According to ωB97M-V/SMD//B3LYP-D4, the Si–O cleavage reaction Si(OH)3–OHf(OH)3 + F⁻ in water (hafnium silicate cluster model) (3 additional explicit water molecules, 1 M etchant, associative pathway, not the lowest path found) (remark: this method missed its lab check; the metal has fewer neighbors than in many solids, so may react far more easily than its film; the metal may hold too few waters; forms with a further bridge, which can be much lower, were left out) has an overall free-energy barrier ΔG‡ (25 °C, largest climb from the reactants or any earlier minimum) of 63.5 kJ/mol.
At the ωB97M-V/SMD//B3LYP-D4 with no outer waters level, the aqueous conversion of [Cu(C2H3O3)(H2O)4]⁺ (octahedral, doublet, ligand bound by 1 alcohol OH and 1 carboxyl O, protonated at coordinated alcohol O) to [Cu(C2H3O3)(H2O)5]⁺ (octahedral, doublet, ligand bound by 1 carboxyl O, protonated at alcohol O) (balanced by liquid water; ligand, in any protonation state: glycolate) (remark: not checked against measurements) shows a standard Gibbs energy change at 25 °C of 4.1 kJ/mol.
At the r2SCAN meta-GGA level, C on Si's site next to interstitial K in alpha-quartz SiO2 (space group P3221) (charge +1, C1 symmetry, local vibrational mode: the 3rd highest of 4, in a phonon gap) (remark: its lab check passed, but had no case like this; may depend on the cell's size and k-points) shows a vibrational frequency in the harmonic approximation of 926 1/cm and a harmonic LVM frequency (defect carbon as ¹³C instead of ¹²C) of 921 1/cm.
According to PBE0-D3(BJ)//ωB97X-D3(BJ), the gas-phase dissociative ionization e⁻ + Nb(NtBu)F → NbF + NtBu⁺ (rearranged) + 2 e⁻ (remark: not checked against measurements) has a 0 K thermochemical threshold energy of 11.12 eV.
At the r2SCAN ΔSCF level, an O atom (neighbours Zn at 1.84 Å (which has 3 O), Zn at 1.96 Å (4 O), Zn at 1.99 Å (3 O), Zn at 2.03 Å (4 O); 1.88 Å from the defect) at an O vacancy (charge 0; the missing O was bonded to 1 In and 4 Zn; nearest metals Zn at 1.7 Å, Zn at 1.7 Å, In at 2.3 Å, Zn at 2.3 Å and Zn at 2.4 Å) in amorphous indium-zinc oxide (1:5 In:Zn) (remark: not checked against measurements; a learned potential made the glass; it may ionize in a larger cell) shows an O 1s BE shift vs. mean O BE of the defect-free film of 0.18 eV.
At the PBEsol ΔSCF on r2SCAN+rVV10 geometries level, an F atom (bonded to Si of the surface; one of 2 alike) of reacted XeF2 (split into Xe (with no bond to the surface) and 2 × F (on Si)) on unpassivated silicon (100) in the p(2×2) tilted-dimer structure (coverage 0.85 × 10¹⁴ cm⁻²) (remark: not checked against measurements; other products may be lower) shows a ΔBE(F 1s) vs. F bonded to Xe in XeF2(g) of -1.09 eV.
According to r2SCAN+rVV10, an Al adatom on a free-standing 1H-MoS2 monolayer with a single top-side S vacancy, biaxially stretched by 2% (at its adsorption site for approach from above, sheet supercell of 80 atoms) has an E_HOMO vs. vacuum level on the side with the atom of -5.90 eV and a LUMO level, with the atom-side vacuum level as zero of -5.08 eV.
At the harmonic transition-state theory on optB88-vdW//rev-vdW-DF2 level, the reaction AlH(CH3)Cl* → AlH(CH3)* + Cl* on Al/Rh-terminated RhAl(110) (remark: the same calculation in rev-vdW-DF2 missed its lab check on barriers) shows a log10(kf/s⁻¹) at 200 °C of 11.3, a log10(kf/s⁻¹) at 300 °C of 11.6, a log10(kf/s⁻¹) at 400 °C of 11.8 and a log10 of the reactive sticking coefficient at 300 °C of 0.0.
At the DFT-LDA level, wurtzite ZnO doped with 66.7% Mg on the cation sites ((0001) film, εxx = εyy = -2%, single SQS cell (Mg32Zn16O48), single ferroelectric domain) (remark: not checked against measurements) shows an e33 of 1.32 C/m2, an e31 of -0.74 C/m2, an e15 of -0.56 C/m2 and a clamped-film piezoelectric coefficient e31,f of -1.40 C/m2.
At the r2SCAN with semicore states level, a Ga atom (bonded to 4 O at 1.84 to 1.87 Å) in amorphous InGaZnO4 quenched at 270 K/ps (pristine, quenched model 7) (remark: such values missed their lab check; a learned potential made the glass) shows a ⁷¹Ga quadrupole coupling constant (C_Q) of 21.7 MHz.
At the r2SCAN+rVV10 level, TiCl4 adsorbed on a free monolayer of MoSe2 (coverage 0.66 per nm², intact) shows a closest nonbonded contact between adsorbate Ti and surface Se of 3.96 Å and a maximum change in Ti–Cl bond length upon adsorption of 0.004 Å.
At the HSE06 hybrid DFT level, oxygen interstitial close to the amorphous Al2O3/amorphous InGaZn4O7 interface (0.3 Å into the amorphous Al2O3 from interface 2, bonded to 1 Al + 1 O at charge 0, bonded to 2 Al + 1 Ga at charge -2) (remark: one site in one model; not converged with the cell's size; this method missed its lab check; includes rebonding) shows a ΔQ (0/-2) of 14.2 amu^½ Å.